DFT results

We ran r²SCAN+rVV10 on Y6BiAs5 [C2/m] and found that its formation energy from the elements is -1.69 eV per atom.

We ran r²SCAN+U on orthorhombic Nd$_2$NiO$_4$ [Cmce, No. 64] and found that its average net Bader charge per Nd atom is 2.16 e, its average net Bader charge per Ni atom is 1.26 e and its average net Bader charge per O atom is -1.39 e.

We ran DFT-r2SCAN on LiAlS2 [Pna21] and found that its electron effective mass m* is 0.93 m_e.

When K2LiCrBr6 [P-3m1] is calculated with r²SCAN+U+rVV10, the net magnetization is 0.00 μB/atom.

We ran DFT-r2SCAN on Hf2Ga2Al [C2/m] and found that its average net Bader charge per Hf atom is 1.28 e, its average net Bader charge per Ga atom is -1.64 e and its average net Bader charge per Al atom is 0.72 e.

When BaNi$_6$P$_2$ [P4/mmm, No. 123] is calculated with DFT-r2SCAN, the mean atoms-in-molecules (AIM) basin volume for Ba is 25.1 Å³, the mean atoms-in-molecules (AIM) basin volume for Ni is 11.5 Å³ and the mean atoms-in-molecules (AIM) basin volume for P is 19.6 Å³.

When MnNiCuGa [F-43m] is calculated with DFT-r2SCAN, the mean atoms-in-molecules (AIM) basin volume for Mn is 11.0 Å³, the mean atoms-in-molecules (AIM) basin volume for Ni is 13.2 Å³, the mean atoms-in-molecules (AIM) basin volume for Cu is 12.5 Å³ and the mean atoms-in-molecules (AIM) basin volume for Ga is 13.0 Å³.

When C$_6$H$_3$ClN$_2$O$_5$ [P2$_1$, No. 4] is calculated with r²SCAN+rVV10, the nitrogen 2p occupation number per atom is 1.8, the DOS-weighted average of E − E$_{VBM}$ over occupied N 2p states is -8.16 eV, the chlorine 3p occupation number per atom is 5.0 and the DOS-weighted average of E − E$_{VBM}$ over occupied Cl 3p states is -2.99 eV.

We ran DFT-r2SCAN on Y$_2$Cu$_2$Sn [P4/mbm, No. 127] and found that its spectral reflectance R(λ) at 450 nm is 48 %, its spectral reflectance R(λ) at 550 nm is 50 %, its spectral reflectance R(λ) at 633 nm is 50 % and its spectral reflectance R(λ) at 650 nm is 51 %.

When CsCeSn$_2$Cl$_8$ [P-1, No. 2] is calculated with r²SCAN+U, the saturation magnetic polarisation J$_s$ is 0.028 T.

We ran DFT-r2SCAN on NaRhGeO$_4$ [Imma, No. 74] and found that its minimum germanium–oxygen bond distance d$_{min}$ is 1.88 angstrom, its minimum rhodium–oxygen bond distance d$_{min}$ is 2.06 angstrom and its minimum sodium–oxygen bond distance d$_{min}$ is 2.16 angstrom.

We ran DFT-r2SCAN on Sr$_2$Pt$_3$AlGe$_4$ [P-4m2, No. 115] and found that its bare conduction-electron plasma energy E$_p$ is 4.83 eV, its smallest eigenvalue of the unscreened plasma frequency tensor is 3.41 eV, its first (lowest) plasmon energy is 13.86 eV, its plasmonic quality factor −ε$_1$/ε$_2$ at 633 nm is 0.31, its solar energy absorption of an opaque layer is 41 % and its visible light transmission (VLT) through a 10 nm film is 38 %.

We ran r²SCAN shifted to the HSE06 gap on Sr$_3$CuSb$_2$O$_9$ [C2/m, No. 12] and found that its n$_∞$ is 1.99, its optical permittivity ε$_{opt}$ is 3.94, its n at 589 nm is 2.08, its Δn (long-wavelength limit) is 0.022, its birefringence Δn at 589 nm is 0.033 and its photon energy hν at the 1 per micron onset of direct absorption is 2.29 eV.

We ran r²SCAN+U on VP$_4$O$_{12}$ [Pbcn, No. 60] and found that its computed lowest direct bandgap is 1.31 eV.

We ran r²SCAN+rVV10 on C$_{13}$H$_6$O$_4$S$_5$ [Cm, No. 8] and found that its electron effective mass m* is 4.60 m_e.

We ran DFT-r2SCAN on SrPtCuIn$_5$ [Imm2, No. 44] and found that its width of the hyperbolic frequency range is 0.00 eV and its mean imaginary part of the interband dielectric function from 800 to 2500 nm is 44.